DFT results

HSE06 ΔSCF on r²SCAN+rVV10 geometries predicts that a B atom (in B2H5; bonded to 3 H and B, and to O of the surface) of reacted B2H6 (split into B2H5 (on O) and H (on Ga)) on pristine β-Ga₂O₃(010) (adsorption density 0.73 nm⁻²) (remark: not checked against measurements; the surface is metastable, as it has a lower form; other products may be lower) has a B 1s XPS chemical shift referenced to the B atom bonded to B and 4 H in the free B₂H₆ molecule of 0.67 eV.